We ran DD-PBE0 on HSE06 geometries on the complex formed by a missing aluminum atom and aluminum-site magnesium in wurtzite aluminum nitride (P6_3mc) (charge 0, spin 1, about Cs symmetry, nucleus: Al with 4 N at 1.87 to 1.88 Å, 3.81 Å from the atom with the most spin, mean of 2 alike) (remark: the ground state is unsure; may be spin-contaminated) and found that its aluminum-27 nuclear quadrupole coupling eQV_zz/h is 3.30 MHz and its net unpaired spin inside the atomic Voronoi polyhedron is 0.001 electrons.